When fluorine replacing oxygen (F_O) in Sr2MgReO6 (space group #225) (1-in-24 replacement) is calculated with SevenNet-l3i5 (machine-learned potential), the ΔE_sub is -0.65 eV.